Computed values

Within DFT (r2SCAN), a (100)-oriented surface of TbNiGa (space group Pnma) (outermost layer Tb, subsurface Ga) is found to have an E$_{vac}$ − E$_{F}$ of 2.72 eV.
MnGe$_{3}$I$_{8}$ (space group R$\bar{3}$m) was studied in r2SCAN+U+rVV10, where its monolayer IP equals 6.03 eV, its single-layer electron affinity equals 3.44 eV, its geometric thickness of one layer (without vdW radii) equals 3.52 Å, its layer strain upon isolation from the bulk equals 0.0 %, its interlayer d-spacing of the bulk equals 6.91 Å and its shortest interlayer contact distance d$_{min}$ equals 4.18 Å.
Si$_{P}$ in NaP (space group P2$_{1}$2$_{1}$2$_{1}$) (Wyckoff position 4a at (0.15, 0.18, 0.12), chemical potentials most favourable to the defect) was studied in r2SCAN with HSE06 band edges, where its ΔE$_{f}$(q = +1) with the Fermi energy at the VBM equals 1.41 eV, its ΔE$_{f}$(q = 0) with the Fermi energy at the VBM equals 1.57 eV and its ΔE$_{f}$(q = -1) with the Fermi energy at the VBM equals 2.24 eV.
A (001)-oriented surface of LaY$_{2}$TaO$_{7}$ (space group Cmcm) (outermost layer Y$_{2}$O$_{3}$, subsurface 2 O, from the bulk band edges) was studied in DFT (r2SCAN), where its ionization potential equals 5.22 eV.
The (Hf$_{Ge}$ + Y$_{Ge}$) complex in alpha-quartz GeO$_{2}$ was studied in PBE0 (remark: the host may rearrange around Hf_Ge–Y_Ge(+2); Y_Ge can rearrange into a lower defect; the host may rearrange around Y_Ge(+2); a lower state of Y_Ge(+2) may be missing), where its E$_{b}$ (positive if bound) for (Hf$_{Ge}$–Y$_{Ge}$)$^{2+}$ from Hf$_{Ge}^{0}$ + Y$_{Ge}^{2+}$ equals 0.45 eV.
Within r2SCAN+rVV10, CdNpCl$_{6}$ (space group C2/m) is found to have a nearest-neighbour Np–Cl distance of 2.58 Å and a nearest-neighbour Cd–Cl distance of 2.61 Å.
Within hybrid DFT (HSE06), Mg$_{In}$ in Cu$_{2}$InAlTe$_{4}$ (space group I$\bar{4}$) is found to have an acceptor ionization energy (-/0) of 0.05 eV and a (-/0) level's depth below the conduction band minimum of 1.50 eV.
The Co–Mn antisite pair in MnCoAl$_{2}$ (space group P4/mmm) (charge: 0) was studied in DFT (r2SCAN), where its swap energy ΔE$_{swap}$ for two nearby atoms equals 0.89 eV.
V$_{Ge}^{0}$ in Mg$_{2}$GeSiN$_{4}$ (space group Pmn2$_{1}$) (Ge-rich) was studied in DFT (r2SCAN) (remark: ends as N on Ge's site beside a vacancy of N), where its Δμ$_{tot}$ equals 0.0 Bohr magnetons.
Within r2SCAN with HSE06 band edges, F$_{O}$ in Mg$_{3}$TeO$_{6}$ (space group R$\bar{3}$) (18f site at (0.03, 0.2, 0.4)) (remark: further charges may be stable) is found to have a (-/+) level relative to the valence band maximum of 3.84 eV and a (-/+) level's depth below the conduction band minimum of 1.26 eV.
Within hybrid DFT (HSE06), the (Ca$_{Al}$ + Zn$_{Al}$) complex in sapphire (Al$_{2}$O$_{3}$) is found to have a total magnetic moment in charge state 0 of 0 Bohr magnetons, a total magnetic moment in charge state -1 of 1 Bohr magnetons and a total magnetic moment in charge state -2 of 0 Bohr magnetons.
Within hybrid DFT (HSE06), the (112) surface of LaY(AsO4)2 (space group I-4) (ending in O over 2 O, from the bulk band edges) is found to have an E$_{vac}$ − E$_{CBM}$ of 2.40 eV.
The (Al$_{Zr}$ + C$_{O}$) complex in m-ZrO$_{2}$ was studied in DFT (r2SCAN) (remark: the host may rearrange around Al_Zr–C_O(+5); Al_Zr–C_O(+5) may not be converged), where its metastable (4+/5+) level relative to the valence band maximum equals 2.36 eV.
B$_{i}$ diffusion in zincblende CdTe (q=+1) was studied in RPA+ on r2SCAN's orbitals (remark: this method missed its lab check), where its activation energy for 3D migration equals 0.63 eV.
Within DFT (r2SCAN), V$_{N}^{0}$ in Y$_{2}$O$_{2}$(CN$_{2}$) (space group P$\bar{3}$m1) (N-rich) is found to have an E$_{form}$ of 3.94 eV.
Within r2SCAN with HSE06 band edges, interstitial H in BaCl2·H2O (space group Pnma) is found to have a (-/+) level relative to the valence band maximum of 3.49 eV and a (-/+) level's depth below the conduction band minimum of 3.12 eV.
A (110)-oriented surface of Tl$_{4}$S$_{3}$ (space group P2$_{1}$/c) (outermost layer 3 Tl, subsurface TlS$_{2}$) was studied in r2SCAN+rVV10, where its directionally averaged tensile surface stress equals 0.4 N/m.
A (103)-oriented surface of Y$_{2}$Sc$_{4}$Ge$_{3}$O$_{2}$ (space group I4/mmm) (outermost layer Ge, subsurface Sc) was studied in DFT (r2SCAN), where its surface energy per unit area equals 1.37 J/m^2.
V$_{V}^{0}$ in SrVO$_{3}$ (space group P2$_{1}$/m) (V-rich) was studied in r2SCAN+U, where its Δμ$_{tot}$ equals -5 Bohr magnetons.
Within r2SCAN+rVV10, a random solid solution of CdZnSe (Cd fraction 0.743) (space group F$\bar{4}$3m) is found to have a mean first-shell distance R for Cd–Se pairs of 2.64 Å and a mean first-shell distance R for Zn–Se pairs of 2.46 Å.
A vacancy of Hf next to a vacancy of O in HfZrO4 (space group Pc) (an ordered alloy) was studied in hybrid DFT (HSE06), where its metastable (2-/-) level relative to the valence band maximum equals 1.31 eV and its metastable (2-/-) level's depth below the conduction band minimum equals 4.28 eV.
A random solid solution of Bi$_{4}$Te$_{0.75}$Se$_{2.25}$ (space group R$\bar{3}$m) was studied in r2SCAN+rVV10, where its mean first-shell distance R for Bi–Te pairs equals 3.13 Å and its mean first-shell distance R for Bi–Se pairs equals 3.00 Å.
Within r2SCAN+rVV10, a (011)-oriented surface of CsLuCdTe$_{3}$ (space group Cmcm) (outermost layer Cd, subsurface Te, from the bulk band edges) is found to have an E$_{vac}$ − E$_{CBM}$ of 2.93 eV.
Dilute Sr$_{W}$ in hexagonal WN (space group P$\bar{6}$m2) was studied in DFT (r2SCAN) (remark: with a chemical potential of 0.0 eV for the replaced atom), where its impurity solution energy relative to its pure element equals -0.25 eV.